DFT results

We ran rev-vdW-DF2 on the NbAu(110) surface (space group No. 123) (t_film = 12.0 Å) and found that its calculated band gap Eg is 0.00 eV.